First-principles data

| formula | space group | method | remark | largest atomic magnetic moment [Bohr magnetons] | magnetization [T] | magnitude of the spin polarization at the Fermi level [%] | lowest energy among non-FM spin configurations, referenced to FM [meV per magnetic atom] |
|---|---|---|---|---|---|---|---|
| LiYb$_2$Pt$_2$ | Immm | DFT-r2SCAN | the magnetic order is undecided | 0.20 | 0.04 | 77 | -2 |